Calculated properties

| crystal | symmetry | functional | result |
|---|---|---|---|
| LaNiIn4 | #63 | DFT (r2SCAN) | L* 81; CIE 1976 a* coordinate 2; CIELAB b* 1; chroma C* 2 |
| Cu2P7 | C2/m | r2SCAN shifted to the HSE06 gap | n at 589 nm along the indicatrix axis 44° from the crystallographic c axis 4.23; principal refractive index at 589 nm (26° from a) 4.38; refractive index along the b axis at 589 nm 4.40 |
| Y4Ru3In | #123 | DFT (r2SCAN) | unscreened Drude plasma frequency ħω_p 4.47 eV; lowest principal unscreened plasma frequency 4.26 eV; first (lowest) plasmon energy 11.42 eV; Q_LSP (−ε′/ε″) at 633 nm 0.20; percentage of solar radiation absorbed by an opaque slab 43 %; T_lum (film thickness 10 nm) 35 % |
| Ba2TlIn | Amm2 | DFT (r2SCAN) | Ba-5d N(E_F) per eV per Ba atom 0.24; Tl-6s N(E_F) per eV per Tl atom 0.032; Tl-6p N(E_F) per eV per Tl atom 0.20; In-5s N(E_F) per eV per In atom 0.032; In-5p N(E_F) per eV per In atom 0.22 |
| CaLa3Ir8 | R3m | DFT (r2SCAN) | N(E_F) including spin-orbit coupling 0.70 per eV per atom; cohesive energy including spin-orbit coupling 6.11 eV atom⁻¹ |
| Tl4OBrCl | P21/m | r2SCAN+rVV10 | mean atoms-in-molecules (AIM) charge on Tl 0.64 e; mean atoms-in-molecules (AIM) charge on O -1.17 e; mean atoms-in-molecules (AIM) charge on Br -0.67 e; mean atoms-in-molecules (AIM) charge on Cl -0.73 e |
| AcScTeO6 | #149 | DFT (r2SCAN) | formation energy per atom -2.73 eV atom⁻¹ |
| TiTa4Mn5 | P4/mmm | DFT (r2SCAN) | G-modulus 105 GPa; E-modulus 274 GPa; Poisson's coefficient ν 0.30; ρ_calc 12.5 g/cm³; bulk modulus (K) 232 GPa; elastic anisotropy index Aᵁ 0.79 |